bare RuAl(110), surface Ru atom (bonded to 6 Al and 4 Ru, and to Sn of the adsorbate; level with the adsorbate-free surface's top heavy atom) beside reacted SnCl4 (split into Cl2Sn (on Ru) and 2 × Cl (on Al and Ru)), coverage 1.00 per nm²
functional: PBEsol ΔSCF on r2SCAN+rVV10 geometries
remark: its lab check passed, but had no case like this; other products may be lower
core-level Ru 3d5/2 binding-energy shift (relative to the substrate's own line): 0.13 eV